According to DFT (r2SCAN), a Ca3P2O8(11-26) slab (R-3m) has a surface energy of 0.84 J/m².
At the hybrid DFT (HSE06) level, Ge3Ir2Te3 (R-3) shows a theoretical band gap of 1.29 eV.
Measurements on Mg2Ge (Fm-3m) find a bulk modulus of 54.6 GPa (Voigt average from measured stiffnesses). According to DFT (r2SCAN), antifluorite Mg2Ge (Fm-3m) has a bulk modulus of 56 GPa.
According to r2SCAN+rVV10, Cs2Te2 (Pbam) has a volume of 43.8 Å³ per atom.